[BEEF-vdW] TaMoSi2P2 (space group P4mm): near-Fermi-level density of states (DOS, window half-width ≈ 0.2 eV) = 0.346 states/eV per atom
[hybrid DFT (HSE06)] TaMoN (space group P4/nmm): near-Fermi-level density of states (DOS, window half-width ≈ 0.2 eV) = 0.215 states/eV per atom
[BLYP] LaIn2HgSi (space group I4mm) (remark: doubtful: it relaxed to a cell whose proportions differ from the given one's by over 8%): near-Fermi-level density of states (DOS, window half-width ≈ 0.2 eV) = 0.513 states/eV per atom
[LAK] CaRuSn (space group P4/nmm): near-Fermi-level density of states (DOS, window half-width ≈ 0.2 eV) = 0.346 states/eV per atom
[MS1] ScRhSi (space group P-62m): near-Fermi-level density of states (DOS, window half-width ≈ 0.2 eV) = 0.318 states/eV per atom
[DFT (LDA)] PtLiAgSb (space group F-43m), on the lattice of PtPdAgSb: near-Fermi-level density of states (DOS, window half-width ≈ 0.2 eV) = 0.292 states/eV per atom, average electron speed at the Fermi level = 8.327 10⁵ m/s
[AM05] ScY3Ag2 (space group P4/mmm): near-Fermi-level density of states (DOS, window half-width ≈ 0.2 eV) = 1.026 states/eV per atom
[HSEsol] IrRhZn4Si2 (space group P-6m2): near-Fermi-level density of states (DOS, window half-width ≈ 0.2 eV) = 0.151 states/eV per atom
[SCAN] Ti2N (space group Cmcm): near-Fermi-level density of states (DOS, window half-width ≈ 0.2 eV) = 0.446 states/eV per atom
[r2SCAN+SOC] Ti3Pt2Ga (space group P4/mmm): near-Fermi-level density of states (DOS, window half-width ≈ 0.2 eV) = 0.975 states/eV per atom
[TM] HfTi2Ga (space group P4/mmm): near-Fermi-level density of states (DOS, window half-width ≈ 0.2 eV) = 0.927 states/eV per atom
[hybrid DFT (HSE06)] MnCoPtNi (space group Pmmm), -0.75% biaxial strain in the (001) plane: near-Fermi-level density of states (DOS, window half-width ≈ 0.2 eV) = 0.255 states/eV per atom, spin polarization near E_F = -37.99 %, maximum local spin moment = 4.217 μ_B, strain-induced change in total energy = 0.876 meV per atom, half-trace of the in-plane stress tensor (compression negative) = -1.181 GPa
[DFT (PBEsol)] Heusler TiRu2Ga (space group Fm-3m): near-Fermi-level density of states (DOS, window half-width ≈ 0.2 eV) = 0.874 states/eV per atom, average electron speed at the Fermi level = 3.380 10⁵ m/s
[optB88-vdW] CaLiAuAl (space group Cmc21): near-Fermi-level density of states (DOS, window half-width ≈ 0.2 eV) = 0.462 states/eV per atom
[DFT (r2SCAN)] Ba3La (space group P-6m2), same cell size and shape as Ba3Sr: near-Fermi-level density of states (DOS, window half-width ≈ 0.2 eV) = 1.865 states/eV per atom, free-carrier plasma energy averaged over all directions = 2.013 eV, in-plane Drude plasma frequency = 2.102 eV, ω_p ∥ c = 1.823 eV, orientation-averaged ρλ product = 28.18 10⁻¹⁶ Ω m², ρλ figure of merit for basal-plane transport = 24.80 10⁻¹⁶ Ω m²
[r2SCAN+D3(BJ)] Au2ZrAl (space group P4/mmm) (remark: doubtful): near-Fermi-level density of states (DOS, window half-width ≈ 0.2 eV) = 0.596 states/eV per atom, average electron speed at the Fermi level = 6.036 10⁵ m/s
[MS-B86bl] Cu2In (space group C2/c), +2.4% biaxial strain in the (010) plane: near-Fermi-level density of states (DOS, window half-width ≈ 0.2 eV) = 0.278 states/eV per atom
[DFT (LDA)] HfSi7 (space group Fm-3m): near-Fermi-level density of states (DOS, window half-width ≈ 0.2 eV) = 0.381 states/eV per atom
[r2SCAN+D3(BJ)-ATM] CaAg4P2 (space group Cmmm), biaxially strained by +0.8% in the (001) plane: near-Fermi-level density of states (DOS, window half-width ≈ 0.2 eV) = 0.243 states/eV per atom, strain-induced change in total energy = 0.925 meV per atom, half-trace of the in-plane stress tensor (compression negative) = 1.034 GPa
[optPBE-vdW] AgNiCu2 (space group Pmm2): near-Fermi-level density of states (DOS, window half-width ≈ 0.2 eV) = 0.509 states/eV per atom, average electron speed at the Fermi level = 4.779 10⁵ m/s
[DFT (PBEsol)] Zr2AuZn (space group Pmmm): near-Fermi-level density of states (DOS, window half-width ≈ 0.2 eV) = 0.985 states/eV per atom, average electron speed at the Fermi level = 3.959 10⁵ m/s, free-carrier plasma energy averaged over all directions = 5.536 eV, orientation-averaged ρλ product = 7.896 10⁻¹⁶ Ω m²
[DFT (PBEsol)] La2CuO2 (space group I4/mmm), same cell size and shape as La2ZnO2: near-Fermi-level density of states (DOS, window half-width ≈ 0.2 eV) = 0.417 states/eV per atom, free-carrier plasma energy averaged over all directions = 2.871 eV, in-plane Drude plasma frequency = 3.477 eV, ω_p ∥ c = 0.738 eV, orientation-averaged ρλ product = 24.91 10⁻¹⁶ Ω m², ρλ figure of merit for basal-plane transport = 17.00 10⁻¹⁶ Ω m²
[hybrid DFT (HSE06)] CaAuHg3 (space group I4mm), same cell size and shape as CaAuZn3: near-Fermi-level density of states (DOS, window half-width ≈ 0.2 eV) = 0.332 states/eV per atom
[DFT (r2SCAN)] HfZrAg (space group I4mm): near-Fermi-level density of states (DOS, window half-width ≈ 0.2 eV) = 0.434 states/eV per atom, average electron speed at the Fermi level = 4.594 10⁵ m/s, free-carrier plasma energy averaged over all directions = 3.642 eV, in-plane Drude plasma frequency = 3.642 eV, ω_p ∥ c = 3.643 eV, orientation-averaged ρλ product = 19.82 10⁻¹⁶ Ω m²
[MS1] HfAuCuIn (space group F-43m), same cell size and shape as HfPdCuIn: near-Fermi-level density of states (DOS, window half-width ≈ 0.2 eV) = 0.304 states/eV per atom, average electron speed at the Fermi level = 7.594 10⁵ m/s
[rSCAN] TiIrSi2 (space group Pmn21): near-Fermi-level density of states (DOS, window half-width ≈ 0.2 eV) = 0.473 states/eV per atom
[SCAN] ThCr2Si2-type LaNi2As2, biaxially strained by +0.75% in the (001) plane: near-Fermi-level density of states (DOS, window half-width ≈ 0.2 eV) = 0.457 states/eV per atom
[DFT (PBEsol)] BaRuAs (space group P4/nmm), biaxially strained by +2% in the (001) plane: near-Fermi-level density of states (DOS, window half-width ≈ 0.2 eV) = 0.734 states/eV per atom, strain-induced change in total energy = 8.545 meV per atom, half-trace of the in-plane stress tensor (compression negative) = 2.459 GPa
[DFT (PBEsol)] diniobium carbide (space group P-3m1): near-Fermi-level density of states (DOS, window half-width ≈ 0.2 eV) = 0.496 states/eV per atom, average electron speed at the Fermi level = 2.941 10⁵ m/s
[DFT (r2SCAN)] Sc2PBi (space group P63/mmc), 1.5 GPa: near-Fermi-level density of states (DOS, window half-width ≈ 0.2 eV) = 0.443 states/eV per atom
[DFT (LDA)] Sc4BiSb3 (space group Cmmm): near-Fermi-level density of states (DOS, window half-width ≈ 0.2 eV) = 0.194 states/eV per atom
[DFT (PBEsol)] PtAu2In (space group P4/mmm): near-Fermi-level density of states (DOS, window half-width ≈ 0.2 eV) = 0.483 states/eV per atom, average electron speed at the Fermi level = 6.378 10⁵ m/s, free-carrier plasma energy averaged over all directions = 6.363 eV, in-plane Drude plasma frequency = 6.845 eV, ω_p ∥ c = 5.267 eV, orientation-averaged ρλ product = 9.777 10⁻¹⁶ Ω m²